Computed values

Within r2SCAN, As2 Cd3 Ge1 S2 in I-4m2, tetragonal is found to have a calculated minimum direct band gap of 0.24 eV.
Co2 Hf2 Na5 O24 Tl1 V6 in C2/c, monoclinic was studied in HSE06, where its calculated minimum direct band gap equals 3.05 eV.